Calculated properties

Compound; Symmetry; System; Theory; Remark; Result
NaAcPb2Se3S; Imm2, #44; -; DFT-PBEsol; -; formation energy -1.13 eV per atom
Y2SnC; P63/mmc, #194; -; DFT-r2SCAN; -; volume 22.5 Å³ per atom
Ca2PdAl3; P63/mmc; Sr substituting for Ca, 1 in 12; DFT-r2SCAN; -; density of states within about 0.4 eV of the Fermi level 0.386 states/eV per atom
WO3; Pbcn, #60; Hf at the W position (HfW), 1 of 8 replaced; vdW-DF-C09; doubtful: the moment doesn't fit the electron count, so bands are partly filled on this k-mesh; "net spin moment of the cell 1.332 μB; largest spin moment on one atom 0.100 μB"
TaS2; R-3m, #166; -; rev-vdW-DF2; -; density of states within about 0.4 eV of the Fermi level 0.465 states/eV per atom
MgPtNiAl; F-43m, #216; -; WC; -; density of states within about 0.4 eV of the Fermi level 0.491 states/eV per atom
Sc8ZnPt15; C2, #5; -; DFT-r2SCAN; -; "lattice constant a 5.629 Å; lattice constant b 24.70 Å; lattice constant c 5.629 Å"
UPt3(0001) surface; P63/mmc, #194; 5.0 Å thin film; DFT-HSE06; doubtful; work function 4.63 eV
Pb2SnSe2Te; P3m1, #156; neutral Se antisite on the Te site (SeTe), vs. pure elements, 24 atoms/cell; DFT-r2SCAN; -; formation energy -0.28 eV
Nb2W2Mo3(100) surface; C2/m, #12; 5.0 Å thin film; r²SCAN+SOC; -; density of states within about 0.2 eV of the Fermi level 1.164 states/eV per atom
HfRhAs; Pnma, #62; Si at the As position (SiAs), 1 of 8 replaced; DFT-r2SCAN; -; density of states within about 0.4 eV of the Fermi level 0.325 states/eV per atom
In3GaTe2Se2; Pm, #6; ultrathin sheet, 2L; HSE12; -; calculated smallest direct gap 1.778 eV